First-principles data

1. RbLi2YCl6 (rubidium lithium yttrium chloride) in R-3, rhombohedral, neutral Li vacancy (VLi), cell size N_atoms = 40: r2SCAN calculated largest energy gap near the Fermi level 5.767 eV, calculated energy gap between occupied and unoccupied states 0.000 eV
2. intermetallic Mg7In2 in P-31m, trigonal: PBEsol mean atomic volume 23 A^3/atom
3. ordered Ta0.5Nb0.5Cr2 in I-4m2, tetragonal: PBEsol N(E) within ~0.4 eV of EF 1.091 states/eV per atom, mixing enthalpy with respect to Fd-3m TaCr2 and Fd-3m NbCr2 -0.162 meV per atom
4. TiNi3Si4 (titanium nickel silicide) in Pmc21, orthorhombic, neutral Ni vacancy (VNi) (12-fold site), 32-atom cell, chemical potentials of the pure elements: r2SCAN formation enthalpy 1.8 eV
5. ordered W0.25Mo0.75S0.5Se1.5 in P-6m2, hexagonal, Cl replacing S (ClS), 1 out of 6: rev-vdW-DF2 energy of substitution 1.1 eV
6. SnSi3CGe3 in R3m, (11-20) surface, 7.6 Å film: HISS calculated energy gap 0.4 eV
7. RhGe4 (rhodium germanide) in P3121, trigonal, (10-10) slab, 3.6 Å slab: HSE06 calculated energy gap 0.0 eV [measured: bulk RhGe4 (hexagonal, P3121): band gap = 0 eV (a metal, no gap)]
8. ordered In0.8Ga0.2As0.2Sb0.8 in R3m, rhombohedral, neutral interstitial As (As_i), cell size N_atoms = 30: PBEsol (remark: doubtful: a missing or small moment may come from starting with too little spin, or none) N(E) within ~0.4 eV of EF 0.140 states/eV per atom
9. V2CGe in R3m, rhombohedral, neutral vanadium vacancy (Vac_V) (site 1 of 2), cell size N_atoms = 28: HSE06 N(E) within ~0.4 eV of EF 0.397 states/eV per atom
10. KAsF6 in C2/m, (001) surface, 4.2 Å film: LDA conduction band minimum below the vacuum level 3.7 eV
11. orthorhombic calcium metagermanate perovskite, (001) slab, 10.5 Å slab: HSE06 calculated min. direct gap 3.220 eV
12. SrAg2GaS4 (strontium silver gallium sulfide) in I-42m, tetragonal, (100) slab, 16.8 Å slab: HISS (remark: doubtful: it includes the strain energy of another functional's geometry) E_surf 0.4 J/m^2